According to MACE-MPA-0 (machine-learned potential), Mn2Ag2AlS6 (No. 12) has a modulus of rigidity (Hill average) of 16.52 GPa, a polycrystalline Young's modulus (Hill) of 44.18 GPa, a Poisson's ratio from the Hill-averaged bulk and shear moduli of 0.338, a longitudinal sound velocity vl (polycrystalline) of 4.148 km s⁻¹, a speed of sound (shear waves, polycrystal) of 2.055 km s⁻¹ and a Debye temperature (elastic) of 248.8 K.
At the MACE-MPA-0 (machine-learned potential) level, ScCo2Zn (No. 63) shows a modulus of rigidity (Hill average) of 43.22 GPa, a polycrystalline Young's modulus (Hill) of 116.4 GPa, a Poisson's ratio from the Hill-averaged bulk and shear moduli of 0.347, a longitudinal sound velocity vl (polycrystalline) of 5.124 km s⁻¹, a speed of sound (shear waves, polycrystal) of 2.482 km s⁻¹ and a Debye temperature (elastic) of 348.7 K.
At the SevenNet-l3i5 (machine-learned potential) level, FePt3Au2 (No. 12) shows a modulus of rigidity (Hill average) of 45.82 GPa, a polycrystalline Young's modulus (Hill) of 127.6 GPa, a maximum phonon frequency at Γ (simulation cell) of 183.0 cm-1, a Poisson's ratio from the Hill-averaged bulk and shear moduli of 0.393, a longitudinal sound velocity vl (polycrystalline) of 3.770 km s⁻¹ and a speed of sound (shear waves, polycrystal) of 1.586 km s⁻¹.
According to rigid-ion Morse (force field), SrFe2ZrO6 (Pmn21) (remark: not the ground state) has a modulus of rigidity (Hill average) of 85.11 GPa, a polycrystalline Young's modulus (Hill) of 220.1 GPa, a Poisson's ratio from the Hill-averaged bulk and shear moduli of 0.293, a longitudinal sound velocity vl (polycrystalline) of 7.123 km s⁻¹, a speed of sound (shear waves, polycrystal) of 3.854 km s⁻¹ and a Debye temperature (elastic) of 572.3 K.
At the PBEsol level, ordered Sn1.5Si1.5N4 (No. 9) shows a modulus of rigidity (Hill average) of 66.02 GPa, a polycrystalline Young's modulus (Hill) of 173.1 GPa, a maximum phonon frequency at Γ (simulation cell) of 980.2 cm-1, a Poisson's ratio from the Hill-averaged bulk and shear moduli of 0.311, an empirically estimated Vickers hardness of 9.969 GPa and a longitudinal sound velocity vl (polycrystalline) of 7.006 km s⁻¹.
At the PBEsol level, Ca2ScAgTe4 (No. 10) shows a modulus of rigidity (Hill average) of 22.80 GPa, a polycrystalline Young's modulus (Hill) of 59.32 GPa, a Poisson's ratio from the Hill-averaged bulk and shear moduli of 0.301, a longitudinal sound velocity vl (polycrystalline) of 3.827 km s⁻¹, a speed of sound (shear waves, polycrystal) of 2.042 km s⁻¹ and a Debye temperature (elastic) of 223.1 K.
According to SevenNet-l3i5 (machine-learned potential), Mg4ZnSTeSe3 (No. 1) has a modulus of rigidity (Hill average) of 16.42 GPa, a polycrystalline Young's modulus (Hill) of 43.88 GPa, a maximum phonon frequency at Γ (simulation cell) of 309.3 cm-1, an E_mix (ref. Mg4ZnSSe4 and Mg4ZnSTe4, both P1) of 13.48 meV/atom, a Poisson's ratio from the Hill-averaged bulk and shear moduli of 0.336 and a longitudinal sound velocity vl (polycrystalline) of 4.379 km s⁻¹.
According to PET-MAD-S 1.6+D3(BJ) (machine-learned potential), Fr3KBr3Cl (Amm2) (remark: doubtful: it relaxed to a cell whose proportions differ from the given one's by over 8%) has a modulus of rigidity (Hill average) of 3.64 GPa, a polycrystalline Young's modulus (Hill) of 9.89 GPa, a maximum phonon frequency at Γ (simulation cell) of 109.4 cm-1, an E_mix (ref. Fr3KBr4 and Fr3KCl4, both Cmmm) of 2.502 meV/atom, a Poisson's ratio from the Hill-averaged bulk and shear moduli of 0.359 and a longitudinal sound velocity vl (polycrystalline) of 1.913 km s⁻¹.
According to MACE-MPA-0 (machine-learned potential), InSnO2 (No. 12) has a modulus of rigidity (Hill average) of 43.24 GPa, a polycrystalline Young's modulus (Hill) of 113.9 GPa, an elastic tensor component C11 of 151.8 GPa, an elastic tensor component C12 of 65.51 GPa, an elastic tensor component C13 of 67.30 GPa and an elastic tensor component C33 of 252.3 GPa.
At the HSE06 level, KYTe4 (No. 125) shows a modulus of rigidity (Hill average) of 17.14 GPa, a polycrystalline Young's modulus (Hill) of 42.73 GPa, an elastic tensor component C11 of 63.99 GPa, an elastic tensor component C12 of 38.93 GPa, an elastic tensor component C13 of 9.35 GPa and an elastic tensor component C33 of 34.81 GPa.
At the PBEsol level, CuSbS (Pnma) shows a modulus of rigidity (Hill average) of 23.49 GPa, a polycrystalline Young's modulus (Hill) of 63.01 GPa, a Poisson's ratio from the Hill-averaged bulk and shear moduli of 0.341, a longitudinal sound velocity vl (polycrystalline) of 4.206 km s⁻¹, a speed of sound (shear waves, polycrystal) of 2.064 km s⁻¹ and a Debye temperature (elastic) of 246.9 K.
At the PET-OMat-S+D3(BJ) (machine-learned potential) level, Sc2Sb2SeS5 (No. 6) shows a modulus of rigidity (Hill average) of 18.50 GPa, a polycrystalline Young's modulus (Hill) of 47.84 GPa, a maximum phonon frequency at Γ (simulation cell) of 315.4 cm-1, an E_mix (ref. ScSbSe3 and ScSbS3, both P21/m) of 0.243 meV/atom and a Poisson's ratio from the Hill-averaged bulk and shear moduli of 0.292.